monoclinic HfO2 (space group P21/c), interstitial Co, charge +3, spin 1, about Ci symmetry, nucleus: Hf with 7 O at 2.03 to 2.24 Å, 3.0 Å from the atom with the most spin, mean of 2 alike | r²SCAN on HSE06 geometries (remark: hardly checked against measurements for such a metal; the isotropic part lacks core polarization) | ¹⁷⁷Hf Fermi contact hyperfine interaction 7.48 MHz | axial hyperfine constant b of hafnium-177 with A∥ = a + 2b 0.75 MHz